First-principles data

According to HSE06-D3(BJ)//r2SCAN+rVV10, the reaction O-H* + HfCp(NMe2)3 → O-Hf(C5H5)(NMe2)2* + HNMe2 (HfCp(NMe2)3 = (cyclopentadienyl)tris(dimethylamido)hafnium) at a full inhibitor layer of butanoic acid (bound by nPrCOOH + OH* → C4H7O2* + H2O; 3.4 per nm²), less one molecule per cell, on amorphous SiO2 with 4.1×10¹⁴ OH/cm² (1.45 nm² cell) (remark: not checked against measurements; one patch of a glass that a learned potential made; the separated products may be too high; the slab has a lower form) has a reaction energy to the fully separated products, referenced to the separated reactants of -1.75 eV.
At the RPBE//rev-vdW-DF2 level, the elementary step SiH3N(CH3)2* + * → SiH2N(CH3)2* + H* on Mo(111) (remark: not checked against measurements) shows a reaction energy at infinite separation of the adsorbed species of -1.52 eV.